DFT results

Task: estimate the HSE06 hybrid DFT result for the S–H complex (S_O–H_i) in monoclinic hafnia (O site surrounded by 3 Hf atoms averaging 2.08 Å away, m_tot(q = +1) = 0 μB, m_tot(q = 0) = 1 μB) (remark: one charge is never the lowest (negative U); from an extrapolated curve; such barriers missed their lab check, and real ones can be far lower).
Answer: classical capture barrier from the configuration-coordinate curves (electron capture at charge +1) 0.06 eV and Marcus capture barrier (electron capture at charge +1) 0.08 eV

Task: estimate the HISS result for the N–H complex (N_O–H_i) in bixbyite indium(III) oxide in #206 (μ_tot(q = +3) = 1 μB, μ_tot(q = +2) = 0 μB, q = +3 in a metastable atomic configuration) (remark: it has rearranged away from the named sites; one charge is never the lowest (negative U); the pair isn't bound at some charges; one vibration describes it poorly; such barriers missed their lab check, and real ones can be far lower).
Answer: classical capture barrier from the configuration-coordinate curves (electron capture at charge +3) 0.20 eV and Marcus capture barrier (electron capture at charge +3) 0.17 eV

Q: What does DD-r2SCAN give for Mn on Al's site in rhombohedral LaAlO3 in R-3c (net spin 3 μB at charge +1 and 4 μB at charge 0) (remark: the carrier changes its orbital on the way; from an extrapolated curve; such barriers missed their lab check, and real ones can be far lower)?
A: The classical capture barrier from the configuration-coordinate curves (electron capture at charge +1) is 0.62 eV.

Task: estimate the HISS result for C on O's site next to F on O's site in alpha-quartz SiO2 in P3221 (net spin 1 μB at charge 0 and 0 μB at charge -1) (remark: such barriers missed their lab check, and real ones can be far lower).
Answer: classical capture barrier from the configuration-coordinate curves (electron capture at charge 0) 1.23 eV and Marcus capture barrier (electron capture at charge 0) 1.23 eV

Q: What does r2SCAN meta-GGA give for the F–vacancy complex (FO–VO) in alpha-aluminum oxide (μ_tot(q = +3) = 0 μB, μ_tot(q = +2) = 1 μB, q = +2 in a metastable atomic configuration) (remark: the pair isn't bound at some charges; from an extrapolated curve; such barriers missed their lab check, and real ones can be far lower)?
A: The classical capture barrier from the configuration-coordinate curves (electron capture at charge +3) is 1.35 eV.

Q: What does HISS give for the As–As complex (AsN–AsN) in GaN (gallium(III) nitride) (spin-polarized, total moment 0 μB at charge state +2 and 1 μB at charge state +1) (remark: such barriers missed their lab check, and real ones can be far lower)?
A: The classical capture barrier from the configuration-coordinate curves (electron capture at charge +2) is 0.74 eV, the Marcus capture barrier (electron capture at charge +2) is 0.63 eV, the classical capture barrier from the configuration-coordinate curves (hole capture at charge +1) is 0.10 eV and the Marcus capture barrier (hole capture at charge +1) is 0.03 eV.

Q: What does HISS give for the H interstitial (H_i) in alpha-quartz germania in #152 (spin-polarized, total moment 0 μB at charge state +1 and 1 μB at charge state 0) (remark: one charge is never the lowest (negative U); the carrier changes its orbital on the way; from an extrapolated curve; such barriers missed their lab check, and real ones can be far lower)?
A: The classical capture barrier from the configuration-coordinate curves (electron capture at charge +1) is 0.34 eV, the Marcus capture barrier (electron capture at charge +1) is 0.31 eV and the Marcus capture barrier (hole capture at charge 0) is 1.11 eV.

Task: estimate the HISS result for W on Hf's site next to interstitial H in HfZrO4 in Pc (net spin 1 μB at charge +2 and 2 μB at charge +1, in a metastable form at charge +2) (remark: the pair isn't bound at some charges; such barriers missed their lab check, and real ones can be far lower).
Answer: classical capture barrier from the configuration-coordinate curves (electron capture at charge +2) 1.18 eV and Marcus capture barrier (electron capture at charge +2) 1.10 eV

Q: What does DD-r2SCAN give for S on Si's site next to Zn on Si's site in diamond cubic Si in Fd-3m (net spin 1 μB at charge +1 and 0 μB at charge 0) (remark: the carrier changes its orbital on the way; from an extrapolated curve; such barriers missed their lab check, and real ones can be far lower)?
A: The classical capture barrier from the configuration-coordinate curves (electron capture at charge +1) is 1.55 eV, the Marcus capture barrier (electron capture at charge +1) is 2.40 eV, the classical capture barrier from the configuration-coordinate curves (hole capture at charge 0) is 0.01 eV and the Marcus capture barrier (hole capture at charge 0) is 0.01 eV.

Task: estimate the r2SCAN meta-GGA result for a N atom occupying an O lattice site (NO) in monoclinic zirconium dioxide (3-fold Zr-coordinated O site, mean distance 2.09 Å, total magnetic moment 1 μB for q = 0 and 0 μB for q = -1, metastable configuration for q = -1) (remark: one charge is never the lowest (negative U); such barriers missed their lab check, and real ones can be far lower).
Answer: classical capture barrier from the configuration-coordinate curves (electron capture at charge 0) 0.80 eV and Marcus capture barrier (electron capture at charge 0) 0.78 eV

Task: estimate the HSE06 hybrid DFT result for C on Si's site next to a vacancy of Ge in zinc-blende SiGe in F-43m (an ordered alloy, net spin 1 μB at charge -1 and 0 μB at charge -2) (remark: the same atoms are lower as another defect; such barriers missed their lab check, and real ones can be far lower).
Answer: classical capture barrier from the configuration-coordinate curves (electron capture at charge -1) 0.03 eV, Marcus capture barrier (electron capture at charge -1) 0.01 eV and Marcus capture barrier (hole capture at charge -2) 0.78 eV

Q: What does HSE06 hybrid DFT give for the Zr vacancy (VZr) in tetragonal ZrSiO4 (zirconium orthosilicate) in #141 (μ_tot(q = 0) = 0 μB, μ_tot(q = -1) = 1 μB, q = -1 in a metastable atomic configuration) (remark: a lower electronic state was found; one charge is never the lowest (negative U); the carrier changes its orbital on the way; from an extrapolated curve; such barriers missed their lab check, and real ones can be far lower)?
A: The classical capture barrier from the configuration-coordinate curves (electron capture at charge 0) is 0.00 eV.